Within r2SCAN meta-GGA, In substituting for Si (site 2 of 2) in α-Si3N4 (P31c) (1 in 12) is found to have a net magnetic moment of the simulation cell (spin only) of 1 μ_B and a maximum site-projected spin moment of 0.219 μ_B.